First-principles data

Calculations on Au2ThF6 in Ibam with r²SCAN+rVV10 yield a volume of 18 Å³/atom. Calculations on monoclinic Na2Tl10O5I2 in C2/m, #12 with HSE yield a computed band gap of 1.3 eV. With GGA-PBE, we obtain for ε-Au3In (no spin) a formation energy of -0.1 eV/atom. Calculations on monoclinic MnAs2O6 in C2/c, #15 with r²SCAN+U yield a magnetic moment of 0.0 μB/atom. With HSE, we obtain for rhombohedral NaGeCl3 in R3c, #161 a computed band gap of 3.2 eV. With r²SCAN, we obtain for monoclinic ordered Cs0.5Rb1.5Te in P21/m, #11 a magnetic moment of 0.0 μB/atom. Calculations on tetragonal CsCo2Se2 in I4/mmm, #139 with GGA-PBEsol yield a volume of 21 Å³/atom. With r²SCAN, we obtain for Tl3AsTe3 in R3m a volume of 35 Å³/atom.